Simulation summary

| formula | case | theory | remark | result |
|---|---|---|---|---|
| the reaction Al(hfac)(CH3)* → Al(CH3)* + hfac* on Ru(0001) | hfac: hexafluoroacetylacetonate | RPBE//rev-vdW-DF2 | this method puts whole depositions too far uphill | reaction energy E_rxn, non-interacting separate adsorbates 0.89 eV |
| Mo(110) with 3.6 Cl per nm² on its terrace | etch step *MoOCl2 + *Cl → MoOCl3(g) (the Mo is an adatom, and takes Cl from the terrace), 1.12 nm² cell | RPBE//r²SCAN+rVV10 | not checked against measurements; a structure isn't fully relaxed | ΔE_r to the lowest-energy adsorbed product found 0.35 eV |